Computed values

1. Sr2Pb2YCu3O8 in Pmna: DFT (r2SCAN) calculated band gap 0.49 eV
2. TlSrFe2Br8 in P1: r2SCAN+U+rVV10 calculated band gap 0.94 eV
3. Ca2Cu4Si3P in P4mm: DFT (r2SCAN) calculated band gap 0.00 eV
4. CsSmTiS4 in P2_1/m: hybrid DFT (HSE06) (remark: 4f levels left out) calculated band gap 3.10 eV
5. Rb2Hg2PdBr4Cl4 in C2/m: r2SCAN+rVV10 calculated band gap 1.84 eV
6. K2Pd(OH)6 in R-3: hybrid DFT (HSE06) calculated band gap 3.79 eV
7. LiRh3 in Imm2: DFT (r2SCAN) calculated band gap 0.00 eV
8. Cr4(P4O13)(PO4)(P2O7) in P-1: hybrid DFT (HSE06) calculated band gap 0.00 eV